Simulation summary

Task: estimate the PBEsol result for Ca3Al2Se6 (R3).
Answer: G$_{Hill}$ 10.85 GPa, VRH Young's modulus 28.20 GPa, C11 34.56 GPa, C12 17.35 GPa and C13 14.13 GPa

Q: What does PET-OMat-S+D3(BJ) (machine-learned potential) give for CdGePSb (I2$_1$2$_1$2$_1$)?
A: The G$_{Hill}$ is 21.46 GPa, the VRH Young's modulus is 56.73 GPa, the Hill-averaged Poisson ratio is 0.322, the longitudinal wave speed c$_L$ in a polycrystal is 3.930 km s⁻¹, the transverse elastic wave velocity in the polycrystal is 2.014 km s⁻¹ and the Debye characteristic temperature from elastic data is 225.2 K.

Q: What does PET-OMAD-S+D3(BJ) (machine-learned potential) give for SnPbTi2O6 (I4mm) (remark: doubtful: it relaxed to a cell whose proportions differ from the given one's by over 8%)?
A: The G$_{Hill}$ is 56.68 GPa, the VRH Young's modulus is 144.7 GPa, the maximum phonon frequency at Γ (simulation cell) is 819.8 cm⁻¹, the formation energy referenced to the P4mm phases of PbTiO$_3$ and SnTiO$_3$ is -0.511 meV atom⁻¹, the Hill-averaged Poisson ratio is 0.276 and the longitudinal wave speed c$_L$ in a polycrystal is 5.095 km s⁻¹.

Task: estimate the PET-MAD-S 1.6 (machine-learned potential) result for tricesium hexafluoroscandate (I4/m).
Answer: G$_{Hill}$ 6.83 GPa, VRH Young's modulus 19.18 GPa, C11 43.94 GPa, C12 26.70 GPa, C13 22.80 GPa and C33 73.66 GPa

Q: What does MACE-MPA-0 (machine-learned potential) give for Cd$_2$HgBe$_2$S$_5$ (R3m)?
A: The G$_{Hill}$ is 18.92 GPa, the VRH Young's modulus is 51.31 GPa, the C11 is 75.42 GPa, the C12 is 44.83 GPa, the C13 is 41.34 GPa and the C33 is 148.7 GPa.

Task: estimate the MACE-MPA-0 (machine-learned potential) result for AuZn5 (P-62m).
Answer: G$_{Hill}$ 24.49 GPa, VRH Young's modulus 67.15 GPa, C11 124.6 GPa, C12 69.18 GPa, C13 76.51 GPa and C33 94.65 GPa

Task: estimate the PET-OMAD-S (machine-learned potential) result for Sn$_2$Zn$_2$Se$_3$Te (Cm).
Answer: G$_{Hill}$ 15.27 GPa, VRH Young's modulus 40.27 GPa, Hill-averaged Poisson ratio 0.319, longitudinal wave speed c$_L$ in a polycrystal 3.200 km s⁻¹, transverse elastic wave velocity in the polycrystal 1.651 km s⁻¹ and Debye characteristic temperature from elastic data 183.1 K

Task: estimate the SevenNet-0+D3(BJ) (machine-learned potential) result for K$_2$TiF$_4$Cl$_2$ (C2/m).
Answer: G$_{Hill}$ 9.88 GPa, VRH Young's modulus 25.72 GPa, maximum phonon frequency at Γ (simulation cell) 582.5 cm⁻¹, Hill-averaged Poisson ratio 0.302, longitudinal wave speed c$_L$ in a polycrystal 3.641 km s⁻¹ and transverse elastic wave velocity in the polycrystal 1.940 km s⁻¹

Q: What does MACE-MPA-0 (machine-learned potential) give for Ba$_2$Mn$_4$Pb$_3$Ge (Amm2) (remark: not the ground state)?
A: The G$_{Hill}$ is 20.16 GPa, the VRH Young's modulus is 51.95 GPa, the maximum phonon frequency at Γ (simulation cell) is 207.8 cm⁻¹, the Hill-averaged Poisson ratio is 0.289, the longitudinal wave speed c$_L$ in a polycrystal is 3.009 km s⁻¹ and the transverse elastic wave velocity in the polycrystal is 1.640 km s⁻¹.

Task: estimate the PET-OMAD-S (machine-learned potential) result for AlSc$_2$Ga$_2$N$_5$ (R$\bar{3}$m).
Answer: G$_{Hill}$ 131.9 GPa, VRH Young's modulus 329.4 GPa, C11 433.7 GPa, C12 123.9 GPa, C13 96.26 GPa and C33 468.2 GPa

Q: What does PET-OMat-S (machine-learned potential) give for Co$_4$As$_4$SeS$_3$ (R3)?
A: The G$_{Hill}$ is 91.98 GPa, the VRH Young's modulus is 223.5 GPa, the C11 is 251.7 GPa, the C12 is 69.42 GPa, the C13 is 76.83 GPa and the C33 is 227.8 GPa.

Task: estimate the MACE-MPA-0 (machine-learned potential) result for Pb$_3$SiO$_6$ (R$\bar{3}$).
Answer: G$_{Hill}$ 42.87 GPa, VRH Young's modulus 115.8 GPa, C11 178.8 GPa, C12 94.92 GPa, C13 97.36 GPa and C33 241.4 GPa

Q: What does PET-OMat-S (machine-learned potential) give for MgPt$_4$PdSb (P4/mmm)?
A: The G$_{Hill}$ is 61.95 GPa, the VRH Young's modulus is 164.4 GPa, the C11 is 217.9 GPa, the C12 is 132.5 GPa, the C13 is 124.7 GPa and the C33 is 227.3 GPa.

Q: What does PET-OMAD-S+D3(BJ) (machine-learned potential) give for MgPbSSe (C2/m)?
A: The G$_{Hill}$ is 33.08 GPa, the VRH Young's modulus is 84.66 GPa, the Hill-averaged Poisson ratio is 0.280, the longitudinal wave speed c$_L$ in a polycrystal is 4.083 km s⁻¹, the transverse elastic wave velocity in the polycrystal is 2.258 km s⁻¹ and the Debye characteristic temperature from elastic data is 267.6 K.

Q: What does PET-MAD-S 1.6 (machine-learned potential) give for GaAl$_6$BN$_8$ (F$\bar{4}$3m)?
A: The G$_{Hill}$ is 134.9 GPa, the VRH Young's modulus is 333.3 GPa, the C11 is 320.1 GPa, the C12 is 154.1 GPa, the C44 is 186.9 GPa and the Hill-averaged Poisson ratio is 0.235.

Task: estimate the SevenNet-l3i5 (machine-learned potential) result for InAlO$_3$ (Pm$\bar{3}$m).
Answer: G$_{Hill}$ 85.78 GPa, VRH Young's modulus 224.0 GPa, C11 294.6 GPa, C12 140.9 GPa, C44 92.30 GPa and Hill-averaged Poisson ratio 0.306